First-principles data

| crystal | case | theory | remark | result |
|---|---|---|---|---|
| CCCO(ads) → C2(ads) + CO(ads) on Ru(10-15) | - | rev-vdW-DF2 | not checked against measurements | reaction energy (each species adsorbed separately) -1.02 eV |
| V_O near the a-SiO2/a-InGaZnO4 interface, model 2 | 2.1 Å into the amorphous InGaZnO4 from interface 2, total charge +2, reaction: H in the O vacancy + H on a nearby anion → the vacancy + H2 | HSE06 + transition-state theory with a kT/h prefactor | one path at one site in one model; an end point may not be fully relaxed; not checked against measurements | log10 of the zero-point-corrected forward rate per second (at 125 °C) 0.1; log10 of the zero-point-corrected forward rate per second (at 400 °C) 5.6 |
| N on As's site in free-standing monolayer arsenene (buckled honeycomb) | - | HSE06 | - | most stable charge with Fermi level in mid gap 0.00 e; only stable charge 0.00 e |
| Si(001)-(2×1):Cl with a single C atom directly beneath the reaction site | reaction H(g) + Cl* → HCl(g) (abstraction by a radical) at a surface Si atom, in-plane supercell area 2.36 nm² | HSE06-D3(BJ)//r2SCAN+rVV10 | not checked against measurements | adsorption energy before reaction (negative if bound) -0.02 eV; reaction energy (from the separated reactants to the separated products) -0.29 eV; reaction energy (from the separated reactants to the adsorbed products, before desorption) -0.55 eV; desorption energy of the gaseous product 0.26 eV |